Crystal & Space group & Functional & Colour CIELAB (L*) & Colour CIELAB (a*) & Colour CIELAB (b*) & Colour CIELAB (C*) \\
\hline
Au2 Cu1 Sr1 & R$\bar{3}$m & r²SCAN & 79 & 5 & 7 & 9 \\
Bi2 La4 Sb1 Te1 & P2/m & r²SCAN+rVV10 & 67 & 0.00 & 0.00 & 0.00 \\
Al5 Rh1 V1 & P4/mmm & r²SCAN & 75 & -2 & 3 & 4 \\
Pt1 Zn1 Zr1 & Pnma & r²SCAN & 79 & 2 & 5 & 5 \\
LaNi2GaGe & P4/nmm & r²SCAN & 76 & 2 & 9 & 9 \\
Al2 Au1 Sr1 & Cmcm & r²SCAN & 75 & 0.00 & -2 & 2 \\
Ca1 Ga2 Pd2 Sr1 & P$\bar{3}$m1 & r²SCAN & 84 & -4 & 4 & 6 \\
Ag1 Pd5 Te1 & P4/mmm & r²SCAN & 82 & 1 & 2 & 2 \\
Mg2 Rh1 Te1 & Cmcm & r²SCAN & 66 & 2 & 2 & 3 \\
Ge2 P1 Se3 Y6 & C2/m & r²SCAN & 64 & 2 & 3 & 3 \\
Pt6Zn8Ga & R-3 & r²SCAN & 80 & 5 & -2 & 5 \\
NiPt3B2 & Pm & r²SCAN & 73 & 0.00 & 1 & 1 \\
Al2 Cu5 Zn2 & C2/m & r²SCAN & 82 & 1 & 1 & 2 \\
RbHgSnTe3 & Cmcm & r²SCAN+rVV10 & 67 & -2 & 2 & 2 \\
CaRh2Si2 & I4/mmm & r²SCAN & 75 & 0.00 & 9 & 9 \\
Ca3 Cu2 In9 & Immm & r²SCAN & 83 & 0.00 & -3 & 3 \\
Cu1 Ga1 Ti1 & P6$_{3}$/mmc & r²SCAN & 75 & 1 & 5 & 5 \\
Sc5 Se8 & C2/m & r²SCAN+rVV10 & 59 & -1 & -10 & 10 \\
NdRhIn & P-62m & r²SCAN & 77 & -2 & -5 & 5 \\
Ag1 In3 Pt12 & P4/mmm & r²SCAN & 85 & -1 & 6 & 6 \\
C1 Mn1 Pd1 Sc2 & P4/mmm & r²SCAN & 68 & 3 & 1 & 3 \\
NbPdSi & P21/m & r²SCAN & 77 & 1 & -1 & 1 \\
Ag1 In3 Sn4 Sr2 & P$\bar{4}$m2 & r²SCAN & 81 & 4 & -2 & 5 \\
Rh4 Sc1 Ti3 & P4/mmm & r²SCAN & 72 & 4 & -2 & 5 \\
Cr1 Pd1 V2 & P4/mmm & r²SCAN & 79 & -2 & -1 & 2 \\
Ca2YPt9 & R-3m & r²SCAN & 83 & -1 & 5 & 5 \\
Si1 Ta1 W1 & Pnma & r²SCAN & 77 & 1 & 0.00 & 1 \\
Ga4 Pd6 Y1 & P$\bar{6}$m2 & r²SCAN & 77 & 5 & 0.00 & 5 \\
Mg6Cu16Si7 & Fm-3m & r²SCAN & 82 & -1 & 5 & 5 \\
Al1 S8 Ta4 & F$\bar{4}$3m & r²SCAN & 61 & -3 & -6 & 6 \\
Mg2Pd5GaSi2 & P4/mbm & r²SCAN & 80 & -6 & 9 & 10 \\
Ag3 In4 Sr2 Zn1 & P$\bar{4}$m2 & r²SCAN & 87 & -7 & 16 & 17 \\